r2SCAN+U+rVV10 run on BiNi2AlO6 (Imma) finished: net magnetization = 0.20 μ_B/atom